DFT results

[r2SCAN on HSE06 geometries] alpha-quartz SiO2, As-C pair (As_Si–C_Si), charge 0, spin 1/2, about C1 symmetry, nucleus: O with 1 C at 1.38 Å and 1 As at 1.90 Å, 1.9 Å from the atom with the most spin (remark: this charge is never the stable one; in a test radical the isotropic part was over 25% off the all-electron value): ¹⁷O Fermi contact term = -107 MHz, ¹⁷O dipolar hyperfine coupling T (A∥ = a_iso + 2T) = -49.5 MHz